crystal	symmetry	case	functional	result
tetragonal Sn2Ru	I4/mcm, No. 140	tin-site platinum, sublattice concentration 1/16	PBEsol	electronic DOS in a window of about ±0.4 eV centered on the Fermi energy 0.661 states/eV per atom
rhombohedral RuZn4O6	R-3c, No. 167	-	optB88-vdW	spin polarisation near the Fermi level -83.18 %; highest spin moment of any atom 1.391 Bohr magnetons
Cs2MnBr6	-	(111) film, about 12 Å thick (on the ordered crystal's own axes)	PBEsol	lattice parameter a 7.450 Å; mean nearest-neighbour distance 2.707 Å; out-of-plane distance between the outermost atoms 8.901 Å
PbGe2Br6	-	sheet	HSE06	computed widest DOS gap near the Fermi level E_F 3.175 eV; computed electronic gap between occupied and empty levels 3.175 eV
hexagonal CuMgCa	P-62m, No. 189	(10-10) surface plane, 6.5 Å thick layer	r2SCAN	E_surf 0.85 J m-2
Ag2GeTe3	Cmc21	(010) surface, 11.4 Å film	PET-OMat-S (machine-learned potential)	E_surf 0.16 J m-2
cubic GaCoFeSi	F-43m, No. 216	-	PBEsol+DMFT	largest local d moment surviving at long times in the paramagnet 0.310 Bohr magnetons; highest instantaneous on-site magnetic moment of the d electrons 1.638 Bohr magnetons; m*/m_band 1.484
tetragonal Al3Ag	P4/nmm, No. 129	(1 0 0) surface plane, 5.7 Å thick layer	HISS	computed band gap 0.00 eV